{"formula": "amorphous Ga-Zn oxide (Ga:Zn = 5:1)", "case": "Ga atom (bonded to 4 O at 1.83 to 1.89 Å) (the higher in coupling of 2 such), defect-free, quenched sample 3", "xc": "HSE06 on r²SCAN geometries", "remark": "such values missed their lab check; a learned potential made the glass", "⁷¹Ga C_Q [MHz]": 23.7}
{"formula": "amorphous indium gallium zinc oxide with an atomic ratio of In:Ga:Zn = 1:4:1", "case": "Ga atom (bonded to 5 O at 1.87 to 2.10 Å), quenched, defect-free, sample ID 5", "xc": "HSE06 on r²SCAN geometries", "remark": "such values missed their lab check; a learned potential made the glass", "⁷¹Ga C_Q [MHz]": 16.1}